{"formula": "Cs3In4Ga5", "sg": "I-4m2, no. 119", "xc": "r²SCAN", "heat of formation [eV atom⁻¹]": -0.24}
{"formula": "SrRu2P2", "sg": "I4/mmm, no. 139", "xc": "r²SCAN", "heat of formation [eV atom⁻¹]": -1.04}